DFT results

Crystal & Symmetry & Functional & Remark & Highest Γ-point phonon frequency [cm^-1] \\
\hline
La2CuSn6 intermetallic & Amm2, orthorhombic & GGA-PBEsol & without LO-TO splitting & 230 \\
MgSb2F8 & C2/m, monoclinic & rVV10 & without LO-TO splitting & 516 \\
AuSn4Sb3 & Pmn21 & PET-MAD-S 1.6 (machine-learned potential) & without LO-TO splitting & 177 \\
Nb3As2P & Imm2, orthorhombic & MACE-MPA-0 (machine-learned potential) & without LO-TO splitting & 291 \\